DFT results

near-interfacial H_i defect in an a-Al2O3/a-InGa3Zn2O8 stack, site in a-Al2O3 at 2.6 Å from interface no. 1, bound to 1 O in the +1 state and to 1 Al in the -1 state by r2SCAN (remark: one site in one model; a metastable level in HSE06; the same calculation in HSE06 missed its lab check) => transition level above valence band of amorphous InGa3Zn2O8 (0/-1) 1.52 eV
amorphous In-Ga-Zn-O (In:Ga:Zn = 2:1:1), In atom (bonded to 5 O; to 6 O without the defect; 2.19 Å from the defect) at an O vacancy (charge 0; the missing O was bonded to 3 In and 1 Zn; nearest metals Zn at 1.8 Å, In at 1.9 Å, In at 2.1 Å, In at 2.2 Å and In at 3.6 Å) by r2SCAN (remark: not checked against measurements; a learned potential made the glass; includes a lasting rearrangement of the glass; with the core hole its sign may differ) => initial-state In 1s binding-energy shift (relative to its element's mean in the defect-free film) 0.15 eV, initial-state In 1s binding-energy shift (relative to the same atom without the defect) 0.44 eV
aqueous-phase [In(C6H4O2)2(H2O)2]−, octahedral, singlet, ligand bound by 4 phenolic O; ligand, in any protonation state: catecholate by B3LYP-D4/C-PCM with no outer waters => bond length from In to the ligand's phenolic O 2.134 Å, bond length from In to water 2.368 Å
perovskite CaTiO3 with 2 Al for Ti and 1 O vacancy in 8 formula units, lowest arrangement found, stress-free, space group P1, pseudocubic axes a ≤ b ≤ c by PBEsol (remark: not checked against measurements; the cell is polar, so this may be a frozen ferroelectric's response; includes local shifts around the defects) => ionic polarization from formal charges 4.1 μC/cm²
rhombohedral lanthanum aluminate [R-3c, rhombohedral], Si-for-Al substitution (Si_Al), Δμi = 0 for all elements, relative to the elemental phases by HSE06 (remark: not checked against measurements) => formation energy with Fermi level in mid gap 0.80 eV, most stable charge with Fermi level in mid gap 1 e, formation energy with Fermi level at valence band top (charge +1) -1.91 eV
formation of Ga(CH2)(CH3)2 and H2 from Ga(CH3)3 and a free H atom via gas-phase abstraction by ωB97M-V//ωB97X-D3(BJ) => Eckart tunneling factor at the highest transition state (100 °C) 4.4, Eckart tunneling factor at the highest transition state (200 °C) 2.4, Eckart tunneling factor at the highest transition state (300 °C) 1.8, Eckart tunneling factor at the highest transition state (400 °C) 1.6
low-density amorphous InGaZnO4 (4.75 g/cm³), H atom (of a hydroxyl; nearest O at 0.981 and 2.00 Å; its O has Zn at 2.05 Å (which has 5 O), In at 2.21 Å (5 O), In at 2.37 Å (6 O)) at interstitial H (charge +1; as a hydroxyl; nearest metals In at 2.6 Å, In at 2.6 Å, Zn at 2.8 Å, In at 2.8 Å and Zn at 3.0 Å) by r2SCAN (remark: such values missed their lab check, which had only other elements; a learned potential made the glass) => quadrupole coupling C_Q of ²H 0.249 MHz, field-gradient asymmetry η 0.07
initially bare (10-10) surface of wurtzite ZnO after O→S exchange of 3.0 per nm², periodic surface cell, 1.34 nm² in area by HSE06//r²SCAN+rVV10 => shift of the vacuum level from the unmodified surface (against the potential deep in the slab) 0.45 eV
reaction (MeCp)* + O* → cyclo[C(CH2)CHCHCHCH]* + OH* on Ru(0001) by rev-vdW-DF2 => C-H distance in the transition state (breaking bond) 1.38 Å, H-O distance in the transition state (forming bond) 1.35 Å, magnitude of the transition state's imaginary frequency (rigid slab) 1369 cm-1, net Bader charge on the adsorbate in the transition state -1.06 e, zero-point correction to the forward barrier -0.14 eV
IF5 adsorbed on α-cristobalite SiO2(101) with 4.9 single silanols per nm², coverage 0.61 per nm², intact by r²SCAN+rVV10 => shortest hydrogen bond (O-H···F, from the surface's H to the acceptor) 1.82 Å, largest change in I-F bond length on adsorption 0.055 Å
Hf(NEt2)4 adsorbed on Si(100)-(2×1), with one Cl on each dimer atom, coverage 0.42 per nm², intact by r²SCAN+rVV10 (remark: the gap nearly closes, so it's sensitive to the cell and method) => deformation energy of the surface 0.01 eV, deformation energy of the adsorbate 0.09 eV, interaction energy of the deformed adsorbate and surface -0.81 eV, nonlocal dispersion term of the adsorption energy -0.62 eV
gas-phase ion-pair formation e⁻ + MeCp → C5H4⁻ (SMILES [C]1C=CC=C1) + CH3⁺ + e⁻, parent molecule: methylcyclopentadienyl radical by r²SCAN-D4//ωB97X-D3(BJ) (remark: not checked against measurements) => thermochemical threshold energy at 0 K 12.70 eV